[PBE+D3] tetragonal LaBiAl2O6 in P42/mcm, no. 132 (remark: doubtful: it includes the strain energy of another functional's geometry): energy difference ΔE with respect to the I-42m ordered configuration = 1.377 meV/atom